Compound & Space group & Theory & Eg (r2SCAN, no SOC) [eV] \\
\hline
Na14Al4O13 & P21/c & DFT (r2SCAN) & 3.19 \\